DFT results

crystal & case & functional & remark & (+1/-1) charge-state transition level above the valence-band edge of β-Ga2O3 [eV] \\
\hline
H_i near the interface between amorphous SiO2 and β-Ga2O3(-201) & 5.2 Å into the β-Ga2O3 from interface 1, bonded to 1 O at charge +1, bonded to 1 Ga at charge -1 & TASK & one site in one model; its depth differs with its charge; the same calculation in HSE06 missed its lab check & 3.39 \\